DFT results

Formula; System; Functional; Remark; Common logarithm of the net per-site reaction rate in s⁻¹ at 150 °C, competition from other reactions ignored; Common logarithm of the net per-site reaction rate in s⁻¹ at 250 °C, competition from other reactions ignored; Common logarithm of the net per-site reaction rate in s⁻¹ at 350 °C, competition from other reactions ignored
NH2/NH-terminated amorphous Si3N4 (4.3 NH2/nm², 4.3 NH/nm²); "reaction [C2F3O2]* + Ru(tmm)(CO)3 → [C2F3O2]Ru(tmm)(CO)2* + CO (Ru(tmm)(CO)3 = tricarbonyl(trimethylenemethane)ruthenium) at a full inhibitor layer of CF3COOH (bound by CF3COOH + NH2* → C2O2F3* + NH3; 3.4 per nm²), 1.16 nm² cell, gas at 10 Pa"; transition-state theory on rev-vdW-DF2//r2SCAN+rVV10; "not checked against measurements; an unconfirmed saddle; its edge-sharing tetrahedra may be unusually reactive; one patch of a glass that a learned potential made; the slab has a lower form; with estimated vibrations"; -17.3; -14.1; -11.8
amorphous SiO2 with 4.1 OH per nm²; "reaction O-H* + Hf(NMe2)4 → O-Hf(NMe2)3* + HNMe2 (Hf(NMe2)4 = tetrakis(dimethylamido)hafnium) at a full inhibitor layer of bis(dimethylamino)dimethylsilane (bound by SiMe2(NMe2)2 + H* → SiC4H12N* + C2H7N; 2.1 per nm²), 1.45 nm² cell, gas at 10 Pa"; transition-state theory on HSE06-D3(BJ)//r2SCAN+rVV10; "not checked against measurements; one patch of a glass that a learned potential made; the slab has a lower form; with estimated vibrations"; -3.4; -3.5; -3.6